First-principles data

Mn3CoPtNi7 (Pmm2)
functional: PBEsol+DMFT
largest long-lived d-shell local moment in the paramagnetic state: 3.587 μ_B
instantaneous d-shell moment (maximum over sites): 3.745 μ_B

Rb2LiRhF6 (Fm-3m)
functional: PBEsol+DMFT
largest long-lived d-shell local moment in the paramagnetic state: 0.000 μ_B
instantaneous d-shell moment (maximum over sites): 0.790 μ_B

Ti2MnCoSb2 (R3m)
functional: PBEsol+DMFT
largest long-lived d-shell local moment in the paramagnetic state: 2.115 μ_B
instantaneous d-shell moment (maximum over sites): 2.617 μ_B

LuCu7O12 (Im-3)
functional: PBEsol+DMFT
largest long-lived d-shell local moment in the paramagnetic state: 0.161 μ_B
instantaneous d-shell moment (maximum over sites): 0.991 μ_B
quasiparticle mass renormalization: 1.366

TaRh (R-3m)
functional: PBEsol+DMFT
largest long-lived d-shell local moment in the paramagnetic state: 0.099 μ_B
instantaneous d-shell moment (maximum over sites): 1.264 μ_B
quasiparticle mass renormalization: 1.083

Hf2FeN (P63/mmc), on the lattice of Hf2GaN
functional: PBEsol+DMFT
largest long-lived d-shell local moment in the paramagnetic state: 1.113 μ_B
instantaneous d-shell moment (maximum over sites): 2.075 μ_B
quasiparticle mass renormalization: 2.575

Rh2Pt7 (Fmmm)
functional: PBEsol+DMFT
largest long-lived d-shell local moment in the paramagnetic state: 0.285 μ_B
instantaneous d-shell moment (maximum over sites): 1.309 μ_B
quasiparticle mass renormalization: 1.106

Fe5Ni4Si3 (Imm2), Imm2 order with 83% unlike pairs
functional: PBEsol+DMFT
largest long-lived d-shell local moment in the paramagnetic state: 0.930 μ_B
instantaneous d-shell moment (maximum over sites): 1.898 μ_B
quasiparticle mass renormalization: 2.000

PtPdSb4 (R-3m)
functional: PBEsol+DMFT
largest long-lived d-shell local moment in the paramagnetic state: 0.014 μ_B
instantaneous d-shell moment (maximum over sites): 0.731 μ_B
quasiparticle mass renormalization: 1.005

pseudobrookite-type MgTi2O5, +1.6% biaxial strain in the (010) plane
functional: PBEsol+DMFT
largest long-lived d-shell local moment in the paramagnetic state: 0.038 μ_B
instantaneous d-shell moment (maximum over sites): 1.163 μ_B

Ca3PdGa3Sn2 (P-62m)
functional: PBEsol+DMFT
largest long-lived d-shell local moment in the paramagnetic state: 0.000 μ_B
instantaneous d-shell moment (maximum over sites): 0.680 μ_B
quasiparticle mass renormalization: 1.002

Co3Cu4 (R3m)
functional: PBEsol+DMFT
largest long-lived d-shell local moment in the paramagnetic state: 0.852 μ_B
instantaneous d-shell moment (maximum over sites): 1.620 μ_B
quasiparticle mass renormalization: 2.272

Fe5CoSi2 (P-4m2)
functional: PBEsol+DMFT
largest long-lived d-shell local moment in the paramagnetic state: 2.344 μ_B
instantaneous d-shell moment (maximum over sites): 2.608 μ_B

Fe2Ru9Cu (P4/mmm), +0.75% biaxial strain in the (001) plane
functional: PBEsol+DMFT
largest long-lived d-shell local moment in the paramagnetic state: 0.683 μ_B
instantaneous d-shell moment (maximum over sites): 2.009 μ_B
quasiparticle mass renormalization: 1.432

Cu2CrBr6 (R3), on the lattice of Cu2CrCl6
functional: PBEsol+DMFT
largest long-lived d-shell local moment in the paramagnetic state: 2.298 μ_B
instantaneous d-shell moment (maximum over sites): 2.633 μ_B

V4AgAuS8 (Cm)
functional: PBEsol+DMFT
largest long-lived d-shell local moment in the paramagnetic state: 0.482 μ_B
instantaneous d-shell moment (maximum over sites): 1.847 μ_B
quasiparticle mass renormalization: 1.543